First-principles data

Calculations on a Si vacancy decorated with 3 H atoms near the interface of SiO2 on Si-strained Si0.75Ge0.25(001) (within Si0.75Ge0.25, 3.5 Å from interface no. 1) with DFT-HSE06 (remark: one site in one model; a nearby site is lower; a lower state of another sort isn't counted; includes a wider rearrangement of the stack; not checked against measurements) yield a passivation reaction energy (negative if exothermic) exchanging atoms with H2 molecules (Fermi level at mid-gap of Si0.75Ge0.25) of -2.19 eV.

With DFT-HSE06, we obtain for a dangling bond on a Si atom bonded to three N, with H added, near the interface of Si3N4 on GaN(1-100) (z = 5.0 Å into amorphous Si3N4, with z = 0 at interface 2) (remark: one site in one model; a lower structure may be missing; a form with H as a separate proton is probably lower; not checked against measurements) a passivation reaction energy (negative if exothermic) exchanging atoms with H2 molecules (Fermi level at mid-gap of GaN) of 0.50 eV.

Calculations on N on O's site with added H near the interface of amorphous SiO2 on amorphous InGaZnO4 (6.5 Å into the amorphous InGaZnO4 from interface 1) with DFT-HSE06 (remark: one site in one model; includes a wider rearrangement of the stack; an unsure charge correction; the passivant doesn't stay bonded at the defect; not checked against measurements) yield a passivation reaction energy (negative if exothermic) exchanging atoms with H2 molecules (Fermi level at mid-gap of amorphous InGaZnO4) of -2.29 eV.

Calculations on O vacancy with added H near the amorphous ZrO2/amorphous Al2O3 interface (z = 0.1 Å into amorphous Al2O3, with z = 0 at interface 1) with DFT-r2SCAN (remark: one site in one model; includes a wider rearrangement of the stack; a lower structure may be missing; the passivant doesn't stay bonded at the defect; its depth differs with its charge; not checked against measurements) yield a passivation reaction energy (negative if exothermic) exchanging atoms with H2 molecules (Fermi level at mid-gap of amorphous ZrO2) of -0.54 eV.